Crystal & Symmetry & System & Method & Result & observed \\
\hline
monoclinic scandium indium gallium nitride (Sc$_2$InGa$_3$N$_6$) & Pm, #6 & - & PBEsol & minimum first-shell coordination distance d$_{min}$ of Ga 2.073 Å; maximum distance from Ga to its first-shell neighbors 2.205 Å & - \\
hexagonal tin germanide (SnGe$_2$) & P-6m2, #187 & (0001)-plane biaxial strain: +2% & PBE & volume per atom 28.8 Å^3/atom & - \\
monoclinic Mn$_2$PI & Cm, #8 & -3% strain applied along the [100] axis & PBE+U & maximum spin magnetic moment on a single atom 4.160 μB & - \\
trechmannite (AgAsS$_2$) & - & (0001)-plane biaxial strain: -1% & PBEsol & computed band gap 0.98 eV & unstrained AgAsS2 (phase not stated): band gap = 1.95 eV \\
orthorhombic sodium yttrium zirconium oxide (NaYZr$_2$O$_6$) & Amm2, #38 & at p = 3 GPa & PBE & volume per atom 13.9 Å^3/atom & - \\
YLuAl2O6 & I-42m & - & PBE0@PBE & computed band gap 6.39 eV & - \\
TaNbO5 & P2/m & -1.5% biaxial strain in the (010) plane & HSE06@PBE & computed direct band gap 3.900 eV & - \\
orthorhombic niobium tungsten selenide (NbW$_3$Se$_8$) & Imm2, #44 & (010)-plane biaxial strain: +1% & GFN1-xTB (tight binding) & volume per atom 18.8 Å^3/atom & - \\